1. hcp copper (P6_3/mmc, #194), (0001)-oriented surface, 6.4 Å thick film: PBE+D3(BJ) DOS near EF (about ±0.2 eV) 0.345 states/eV per atom
2. LaScSi (I4/mmm), (100) surface, 6.5 Å film: DFT-PBE DOS near EF (about ±0.2 eV) 1.571 states/eV per atom
3. β-wolfram, (111)-oriented surface, 5.5 Å thick film: DFT-PBE DOS near EF (about ±0.2 eV) 1.069 states/eV per atom
4. W3Mo2 (C2/m): revPBE DOS near EF (about ±0.2 eV) 0.507 states/eV per atom
5. GaIn2 (I4/mmm, #139): WC DOS near EF (about ±0.2 eV) 0.395 states/eV per atom, Fermi-surface average of vF 11.44 10⁵ m/s
6. K2NiF4-type MnSr2O4, (001)-oriented surface, 12.5 Å thick film: AM05 (remark: not the ground state; doubtful) DOS near EF (about ±0.2 eV) 0.147 states/eV per atom, spin polarization near the Fermi level 99.35 %
7. Ta2TiC3 (Immm), (001) surface, 14.0 Å film: DFT-r2SCAN DOS near EF (about ±0.2 eV) 0.303 states/eV per atom
8. WGeSi, (001) thin film, thickness ≈ 12 Å, indexed as {101} in the underlying tetragonal cell, Ti substituted for the outermost Ge: DFT (LDA) DOS near EF (about ±0.2 eV) 0.727 states/eV per atom
9. Au6Cu (R-3m), (11-20) surface, 4.4 Å film: DFT-PBEsol (remark: doubtful) DOS near EF (about ±0.2 eV) 0.306 states/eV per atom
10. CoRh (P4/mmm), (110) surface, 5.6 Å film: DFT-PBE DOS near EF (about ±0.2 eV) 1.756 states/eV per atom, spin polarization near the Fermi level -23.19 %, largest local spin magnetic moment μ_spin 1.844 μ_B
11. Ni2CoSi6 (I4/mmm, #139), (100)-oriented surface, 7.6 Å thick film: DFT (LDA) DOS near EF (about ±0.2 eV) 0.271 states/eV per atom
12. Ga3NSb2 (I-4m2, #119), (100)-oriented surface, 3.9 Å thick film: DFT-PBEsol (remark: doubtful) DOS near EF (about ±0.2 eV) 0.101 states/eV per atom
13. PdTiSi2 (Pmc2_1, #26), (010)-oriented surface, 9.6 Å thick film: DFT-PBE DOS near EF (about ±0.2 eV) 0.556 states/eV per atom
14. AlGaNi4Re2 (C2/m, #12): DFT-r2SCAN DOS near EF (about ±0.2 eV) 1.050 states/eV per atom
15. MoZrS4 (Cm, #8), isolated sheet, 1 monolayer: DFT-PBE DOS near EF (about ±0.2 eV) 0.589 states/eV per atom
16. In3Ni2 (P-3m1, #164): DFT (LDA) DOS near EF (about ±0.2 eV) 0.322 states/eV per atom